Simulation summary

Formula & Symmetry & Case & Functional & Remark & Formation energy [eV] \\
\hline
ordered CdSe$_{0.625}$Te$_{0.375}$ & P3m1 & neutral native selenium interstitial (Se$_{\mathrm{i}}$), 48-atom supercell, referenced to the pure elements & HSE06 & - & 1.36 \\
BaLaAuTe₃ (barium lanthanum gold telluride) & P2₁/m & neutral Au on the Te site (next to 1 Au), vs. pure elements, 24 atoms/cell & r²SCAN & doubtful: it includes the strain energy of another functional's geometry & 2.29 \\
Zn$_6$S$_2$Se$_3$Te & P-4m2 & neutral zinc vacancy defect (Vac$_{\mathrm{Zn}}$) (site 2 of 3), 24-atom supercell, referenced to the pure elements & WC & doubtful: it includes the strain energy of another functional's geometry & 2.02 \\
Pb$_4$Cd$_3$SeTe$_6$ & P-1 & neutral tellurium antisite on the lead site (Te$_{\mathrm{Pb}}$) (next to 1 Se and 5 Te), 28-atom supercell, referenced to the pure elements & GGA-PBEsol & - & 1.26 \\